Simulation summary

Within r2SCAN, UMo2N6 (Amm2) is found to have a formation enthalpy of -0.34 eV per atom.